{"compound": "HfZr4", "space_group": "Immm, No. 71", "system": "+2% (010) biaxial strain, out-of-plane dimension fixed", "method": "PBEsol", "DOS near EF (about ±0.2 eV) [states/eV per atom]": 0.934, "E_strain [meV per atom]": 13.03, "mean in-plane stress (negative in compression) [GPa]": 4.511}
{"compound": "Sr2MnPbTe4", "space_group": "P2/m", "system": "on the lattice of Sr2CaPbTe4", "method": "optB88-vdW", "largest atomic spin magnetic moment [μ_B]": 4.353}
{"compound": "Cs2MoOF5", "space_group": "I4mm, No. 107", "system": "-3.6% (001) biaxial strain, out-of-plane dimension fixed", "method": "r²SCAN", "remark": "without LO-TO splitting", "highest phonon wavenumber at q = 0 (without LO–TO splitting) [cm^-1]": 956}
{"compound": "KAgCaSeS", "space_group": "P-1", "method": "PBEsol", "remark": "without LO-TO splitting", "highest phonon wavenumber at q = 0 (without LO–TO splitting) [cm^-1]": 346}